| Compound | Space group | Case | Theory | Remark | Result |
|---|---|---|---|---|---|
| abstraction reaction IrH(PF$_3$)$_4$ + Cl → Ir(PF$_3$)$_4$ + HCl in the gas phase | - | - | PW6B95-D3(BJ)//ωB97X-D3(BJ) | the same calculation in ωB97M-V missed its lab check on activation energies; strong spin-orbit coupling is left out | activation enthalpy at 298 K (from separated reactants, doublet path) -52.4 kJ/mol |
| amorphous Ga2O3 | - | O atom (bonded to 3 Ga; to 2 Ga without the defect; 2.75 Å from the defect) at interstitial H (charge -1; as H on metal; nearest metals Ga at 1.5 Å, Ga at 2.6 Å, Ga at 3.4 Å, Ga at 3.4 Å and Ga at 3.5 Å) | r2SCAN | such values missed their lab check; a learned potential made the glass; usually not the lowest form at this charge | quadrupole coupling C_Q of ¹⁷O 4.50 MHz; field-gradient asymmetry η 0.63 |
| the aqueous cleavage of the Ge-Si bond of GeH2(SiH3)-SiH3 (a cluster model of SiGe) by OH⁻ | - | 4 further explicit waters, etchant at 1 mol/L, direct path with no adduct | PBE0-D3(BJ)/SMD//B3LYP-D4 | this method missed its lab check | Gibbs energy of the reactant complex relative to the separated reactants (25 °C) 30.1 kJ/mol; Gibbs energy of the intermediate relative to the separated reactants (with the bond broken and a new group on the center, 25 °C) 107.7 kJ/mol; Gibbs energy of the second transition state relative to the separated reactants (H transfer, 25 °C) 117.4 kJ/mol; Gibbs energy of the product complex relative to the separated reactants (25 °C) 36.5 kJ/mol |
| AbA–BcB stacking of bilayer MoSSe with its Se-Mo-S sheets in Se-to-Se contact | - | under a vertical pressure of 4 GPa, sites lettered from the bottom, anions in capitals | LDA | not checked against measurements | interlayer spacing between the facing atomic planes 2.783 Å; electrostatic potential step (vacuum above minus below) -93.3 mV; interlayer shear mode of rigid layers 32.6 cm-1; interlayer breathing mode of rigid layers 52.8 cm-1; splitting of the top two valence bands at K 123 meV; mean electrostatic potential at the upper layer's atoms minus the lower's -85.3 mV |
| wurtzite GaN | - | Sn–Ca defect pair (SnGa–CaGa), in its lowest form at each charge | r2SCAN | not checked against measurements | relaxation volume (charge 0) 17.5 Å³; slope of the formation energy with tensile biaxial strain in the (001) plane (charge 0) -386 meV/%; slope of the formation energy with tensile strain under uniaxial stress along [100] (charge 0, minimum over orientations) -132 meV/%; slope of the formation energy with tensile strain under uniaxial stress along [100] (charge 0, maximum over orientations) -130 meV/% |
| otherwise clean InN(10-10) | - | reaction In(CH3)2* + H* → InCH3* + CH4(g) (elimination from an adsorbed fragment; the group's CH3 leaves with the other site's H) at two bonded surface atoms (In-H and N-In(CH3)2), 1.61 nm² cell | r2SCAN+rVV10 | not checked against measurements; the surface rearranged as it relaxed | desorption energy of the gaseous product 0.27 eV |
| cerium-doped o-HfO$_2$ (Pbcn), dopant content 12.5% of cation sites | - | clamped to the polar phase's (111) plane at +2% biaxial strain, in its own lowest orientation, one quasi-random Hf28Ce4O64 cell | r2SCAN+rVV10 | not checked against measurements | energy relative to the polar Pca21 film 38.5 meV per formula unit |
| ZnInGaO$_4$ | R3m, #160 | Rh replacing In (RhIn), ordered model, neutral | HSE06 | - | on-site force constant of Rh (softest direction) 28.3 eV/Å²; on-site force constant of Rh (intermediate direction) 31.8 eV/Å²; on-site force constant of Rh (stiffest direction) 31.8 eV/Å² |
| otherwise H-covered Si(110) | - | band of the bend of SiH bonded to Ge and two Si (2 modes per cell) beside the reacting site before the step GeH4(g) → GeH3* + H* (at two bonded surface atoms (bare Ge and bare Ge)), 1.3 nm² cell | r2SCAN+rVV10 | - | harmonic wavenumber of the band's lowest mode 609 cm-1; harmonic wavenumber of the band's highest mode 639 cm-1 |
| gaseous Mg(OH)(acac) | - | name: (acetylacetonato)(hydroxo)magnesium | binary-encounter-Bethe (BEB) theory on Hartree-Fock orbitals with an ωB97M-V threshold | not checked against measurements | total electron-impact ionization cross section at 10 eV 0.166 Å²; total electron-impact ionization cross section at 12 eV 0.581 Å²; total electron-impact ionization cross section at 15 eV 1.75 Å²; total electron-impact ionization cross section at 20 eV 4.99 Å²; total electron-impact ionization cross section at 30 eV 10.5 Å²; total electron-impact ionization cross section at 50 eV 15.6 Å² |
| β-Si$_3$N$_4$(0001) terminated with 6.0 NH$_2$ and 6.0 NH groups per nm² | - | reaction N-H* + Cu(hfac)2 → N-Cu(hfac)* + Hhfac (first ligand exchange), 1.50 nm² cell | r2SCAN+rVV10 | not checked against measurements | adsorption energy before reaction (negative if bound) -1.48 eV; reaction energy (from the separated reactants to the separated products) 0.48 eV; reaction energy (from the separated reactants to the separated products, at the best site found) -0.21 eV; reaction energy (from the separated reactants to the adsorbed products, before desorption) -0.06 eV; desorption energy of the gaseous product 0.54 eV |
| exchange reaction Ti(CH$_3$)$_3$F(g) + Al(CH$_3$)$_3$(g) → Ti(CH$_3$)$_4$(g) + Al(CH$_3$)$_2$F(g) | - | - | CCSD(T)//ωB97X-D3(BJ) | not checked against measurements | reaction enthalpy at 298 K 26.7 kJ/mol |
| initially bare Cu$_2$O(111), after replacing 4.8 O per nm² by 2 Cl each | - | reaction O(surface) + 2 HCl(g) → 2 Cl(surface) + H2O(g), 1.24 nm² cell | r2SCAN+rVV10 | not checked against measurements; a rebuilt layer, which a real surface needn't reach | mean reaction energy (from zero up to this coverage) -2.33 eV; mean reaction energy (from 2.4 per nm² up to this coverage) -1.91 eV |
| HfSiO$_4$/Si(001) stack | - | Hf atom (bonded to 4 O at 1.92 to 2.27 Å and 1 Si at 2.81 Å; 2.0 Å from the defect's centre; 1.6 Å into the amorphous HfSiO4 from the interface) at an O vacancy (charge 0; 2.8 Å into the amorphous HfSiO4 from the interface) in a stack | HSE06 | one small model of the interface; includes a wider rearrangement of the stack; atoms move off their sites | intrinsic-atomic-orbital (IAO) charge of Hf (ground state) 1.50 e |
| B diffusion in bulk Rh | - | - | rev-vdW-DF2 | the same calculation in r2SCAN missed its lab check | migration barrier of the interstitial B 2.10 eV |
| initial complex formed between Al(C$_2$H$_5$)$_2$F and HF in the gas phase before protolytic cleavage to Al(C$_2$H$_5$)F$_2$ and C$_2$H$_6$ | - | singlet | ωB97X-D3(BJ) | - | entropy at 298 K and 1 bar relative to the separated reactants -139.5 J/(mol K); total Hirshfeld charge on the first reactant's atoms -0.13 e |
| rock salt AlN with Be on 4.17% of the cation sites and Sn on 4.17% of the cation sites | - | stress-free, one quasi-random Al44Be2Sn2N48 cell | r2SCAN+rVV10 | - | effective coordination number of Al 5.9; mean bond length of Al 2.022 Å; effective coordination number of Sn 6.0; mean bond length of Sn 2.104 Å; effective coordination number of Be 3.1; mean bond length of Be 1.770 Å |
| Si(110) slab with the remaining surface sites capped by H atoms | - | reaction GeCl3* + H* → GeCl2* + HCl(g) (elimination from an adsorbed fragment; the group's Cl leaves with the other site's H, and its Ge atom bonds to that site) at two bonded surface atoms (Ge-GeCl3 and Ge-H), 1.25 nm² cell | rev-vdW-DF2//r2SCAN+rVV10 | not checked against measurements; the saddle may be that of another motion | activation barrier 1.67 eV; reverse barrier (from the adsorbed products) 0.04 eV; overall barrier (largest rise from any state to a later one, desorption included) 1.90 eV |
| Hf$_{0.5}$Zr$_{0.5}$O$_2$:(Y,H) in the polar Pca2₁ phase, 6.25% cation-site Y and 3.12% anion-site H | - | stress-free, one quasi-random Hf15Zr15Y2O62H2 cell | HSE06 | not checked against measurements | mean optical permittivity 4.52 |
| α-cristobalite SiO2(101) with 4.9 single silanols per nm² | - | band of the symmetric Si-C stretch of CH3 bonded to Si (mixed with the symmetric Si-O stretch of O bonded to two Si; one mode per cell) at the reacting site before the step O-SiMe3* + WF6 → O-WF5* + SiMe3F (earlier: SiMe3(NMe2) binds at O-H and loses NMe2 as HNMe2), 1.6 nm² cell | PBEsol | - | mean length of the stretching bonds 1.864 Å |
| wurtzite AlN | P6$_3$mc, #186 | Y–Ca defect pair (YAl–CaAl), charge +1, spin 1, about Cs symmetry, nucleus: Ca with 5 N at 2.19 to 2.69 Å, part of the defect, 2.21 Å from the atom with the most spin | r2SCAN on HSE06 geometries | - | net spin on the atom (in its Voronoi cell) 0.097 electrons |
| the gas-phase ion-pair formation e⁻ + PdH(hfac) → Pd(hfac)⁺ + H⁻ + e⁻ | - | hfac: hexafluoroacetylacetonato | B2GP-PLYP-D3(BJ)//ωB97X-D3(BJ) | not checked against measurements | thermochemical threshold energy at 0 K 10.43 eV |
| HfO2 | Pca21 | In on Hf's site, charge +1, spin 1, about C1 symmetry, nucleus: O with 3 Hf at 2.11 to 2.25 Å and 1 O at 2.34 Å, 4.43 Å from the atom with the most spin | HSE06 | a lower, rearranged state exists; the electron may be partly the host's own | isotropic ¹⁷O hyperfine coupling a -24.8 MHz; axial ¹⁷O hyperfine coupling b (A∥ = a + 2b) -33.3 MHz; quadrupole coupling eQVzz/h of ¹⁷O -5.85 MHz; field-gradient asymmetry η 0.10; net spin on the atom (in its Voronoi cell) 0.415 electrons; net s spin on the atom (in its PAW sphere) 0.009 electrons |
| bixbyite In$_2$O$_3$ | Ia$\bar{3}$, #206 | B replacing In (BIn), C2-symmetric In site, charge +3, 1 unpaired electron, B relaxed off the site, no free-carrier scattering, 1e20 defects/cm³ | HSE06 (partly with r2SCAN force constants) + T-matrix and Boltzmann transport | the same calculation in r2SCAN missed its lab check on dopants that give free carriers; the defect's scattering is probably a little low; leaves out scattering by the defect's spin or reorientation | mean phonon-defect scattering rate (0.5 THz) 0.15 ns⁻¹; mean phonon-defect scattering rate (1 THz) 2.5 ns⁻¹; mean phonon-defect scattering rate (1.5 THz) 14 ns⁻¹; mean phonon-defect scattering rate (2 THz) 51 ns⁻¹; mean phonon-defect scattering rate (3 THz) 150 ns⁻¹; mean phonon-defect scattering rate (4 THz) 130 ns⁻¹ |